Computed values

Q: What does GGA-PBEsol give for PtSn₄ (space group Ccce, orthorhombic)?
A: The net magnetic moment is 0.00 μB per atom.

Q: What does r²SCAN give for the (211) full-Heusler Cu₂MnSn surface?
A: The work function is 4.32 eV.

Q: What does an optimally tuned hybrid with spin-orbit coupling give for Hg₂CdZnS₄ (space group I4̄2m, tetragonal)?
A: The calculated band gap is 1.67 eV.

Task: estimate the vdW-DF-cx result for Ca₅Si₇ (space group Cmcm, orthorhombic).
Answer: net magnetic moment 0.00 μB per atom

Q: What does r²SCAN give for MnPd₄Au₃ (space group I4/mmm, tetragonal)?
A: The largest atomic moment is 4.34 μB, the magnetisation is 0.00 T, the size of the spin polarisation at Fermi level is 0.00 % and the lead of parallel spins over the best other order is -29 meV per magnetic atom.

Q: What does r²SCAN give for wurtzite cadmium sulfide?
A: The lattice thermal conductivity in its best direction at 300 K by the Boltzmann equation in r2SCAN is 14.09 W/(m K).

Task: estimate the r2SCAN+U result for Mg2Ni3O8 (space group C2/m).
Answer: lattice thermal conductivity along a at 300 K by the Boltzmann equation in r2SCAN+U 17.83 W/(m K), lattice thermal conductivity along b at 300 K by the Boltzmann equation in r2SCAN+U 29.67 W/(m K), lattice thermal conductivity along c at 300 K by the Boltzmann equation in r2SCAN+U 30.00 W/(m K), lattice thermal conductivity in its best direction at 300 K by the Boltzmann equation in r2SCAN+U 30.09 W/(m K), free path beyond which half of the heat is carried at 300 K by the Boltzmann equation in r2SCAN+U 69.6 nm and mean lattice thermal conductivity with one isotope of each element at 300 K by the Boltzmann equation in r2SCAN+U 25.79 W/(m K)

Task: estimate the derived from AMSET without the carriers' screening of phonons (r2SCAN's bands fitted to HSE06's, with spin-orbit coupling), and from the phonons' Boltzmann equation (r2SCAN+rVV10) result for BaTeS₃ (space group Pnma, orthorhombic).
Answer: peak figure of merit with holes at 900 K for the lattice scaled from 300 K 0.77